* Cu$_{5}$Zn$_{6}$ (Immm, No. 71): HSE12s calculated band gap 0.00 eV
* CaEuPBr (P2/m, No. 10): PBEsol+SOC largest spin moment on one atom 6.516 μB, largest orbital moment on one atom, in size 0.339 μB
* tungsten tetrachloride (WCl$_{4}$) (C2/m, No. 12), substitutional Te impurity at the Cl site (TeCl) (site 1 of 3), 1 in 24: MACE-MPA-0 (machine-learned potential) (remark: doubtful: it includes the strain energy of another functional's geometry) substitution energy 1.07 eV
* Ni$_{5}$Al (Pmmn, No. 59): HSEsol calculated band gap 0.00 eV